Simulation summary

| formula | case | functional | remark | kB T² d ln k/dT for the reaction from the adsorbed state at 250 °C [eV] | log10 of the frequency factor for reaction of the adsorbed molecule in s⁻¹ at 250 °C | base-10 logarithm of the unimolecular rate constant from the adsorbed state in s⁻¹ at 250 °C | lg(k_rev/s⁻¹), T = 250 °C | log10 of the reaction probability at 250 °C |
|---|---|---|---|---|---|---|---|---|
| amorphous SiO2 with 4.1 OH per nm² | reaction O-H* + SiMe3Cl → O-SiMe3* + HCl (SiMe3Cl = chlorotrimethylsilane), 1.45 nm² cell, gas at 10 Pa | transition-state theory on r2SCAN+rVV10 | this method missed its lab check on sticking probabilities; one patch of a glass that a learned potential made; the slab has a lower form | 1.34 | 11.3 | -1.6 | -0.7 | -10.9 |